Calculated properties

With r²SCAN+rVV10, harmonic, we obtain for tetragonal SnIn₂S [I-42d] a r2SCAN wavenumber of the lowest Γ-point optical phonon (negative when imaginary) of 40 cm^-1, a highest zone-centre mode frequency from r²SCAN, neglecting LO–TO splitting of 232 cm^-1, a r2SCAN minimum phonon frequency ω_min over cell-doubling modes (< 0 if imaginary) of 31 cm^-1, a largest imaginary phonon frequency (r2SCAN, given as negative, 0 if none) of 0 cm^-1, a highest r2SCAN phonon frequency of 251 cm^-1 and a mean phonon wavenumber at the r²SCAN level of 137 cm^-1.